| crystal | system | method | remark | result |
|---|---|---|---|---|
| (101) surface of α-cristobalite SiO2 with a single-silanol density of 4.9 nm⁻² | F atom (in C2H5F4W; bonded to W; accepting an H bond from O; one of 3 alike) of the adsorbed product of the step O-WF5* + BEt3 → O-WEtF4* + BEt2F (earlier: WF6 binds at O-H and loses F as HF), adsorption density 0.61 nm⁻² | r²SCAN+rVV10 | the product may have lower forms | bond length F-W 1.90 Å; hydrogen-bond length from H to its acceptor (accepted from O) 1.84 Å; height above the adsorbate-free surface's top heavy atom 1.7 Å |
| Al2O3 (amorphous, 7.2 surface OH per nm²) | F atom (bonded to W; one of 6 alike) of intact adsorbed WF6, adsorption density 0.90 nm⁻² | r²SCAN+rVV10 | one small patch, and a learned potential made the glass; the surface is metastable, as it has a lower form; a bond of the surface opens | bond length F-W 1.85 Å; height above the adsorbate-free surface's top heavy atom 1.9 Å |